Formula & Space group & Functional & Remark & Formation energy [eV per atom] \\
\hline
ordered InAs$_{0.25}$P$_{0.25}$Sb$_{0.5}$ & I$\bar{4}$ & optB88-vdW & - & -0.2 \\
ordered Ba$_{0.5}$Ca$_{0.5}$Ag$_2$Sn$_2$ & Cmmm & WC & doubtful: it includes the strain energy of another functional's geometry & -0.4 \\
ordered Hg$_{0.4}$Zn$_{0.6}$S$_{0.4}$Te$_{0.6}$ & Imm2 & DFT-HSE06 & - & -0.5 \\
Co3 Fe1 Ga4 & P4/mmm & rVV10 & doubtful & -0.2 \\
Mn1 Ni2 & C2/m & BLYP & not the ground state; doubtful: it includes the strain energy of another functional's geometry & -0.1 \\
Cr3Si-type Ta$_3$Pt & - & optB86b-vdW & - & -0.4 \\
Sn2Pb3Si3 & Amm2 & DFT-HSE06 & - & 0.3 \\
ordered LiCdP$_{0.5}$Sb$_{0.5}$ & R3m & SevenNet-l3i5 (machine-learned potential) & - & -0.4 \\
Bi1 F6 In1 & R$\bar{3}$ & DFT-PBEsol & - & -2.4 \\
Sn1 Te2 & I4/mmm & SCAN+rVV10 & - & -0.1 \\
MnTaGaC & P-3m1 & DFT-PBEsol & - & -0.4 \\
BaPd2P2 & I4/mmm & rSCAN & doubtful: it includes the strain energy of another functional's geometry & -0.8 \\